Computed values

amorphous mixed oxide of indium, gallium and zinc in the atomic proportions 1:3:6, Ga atom (bonded to 4 O; 2.81 Å from the defect) at an O vacancy with one H 2.5 Å away (charge -1; as H on metal; the missing O was bonded to 1 Ga and 2 Zn; the metals nearest to the vacant site are Zn at 1.3 Å, Ga at 1.7 Å, Ga at 2.8 Å, Zn at 2.9 Å and Zn at 3.4 Å)
functional: DFT-r2SCAN
remark: not checked against measurements; a learned potential made the glass; metals trap two of the electrons, and in HSE06 such forms are almost never as stable as charge +1; without the cell's charged background, about 0.2 eV higher per unit of positive charge; with the core hole its sign may differ
Ga 1s binding energy shift in the initial-state approximation, relative to the Ga mean in the pristine film: -0.21 eV
initial-state ΔBE(Ga 1s) vs. the same atom without the defect: 0.13 eV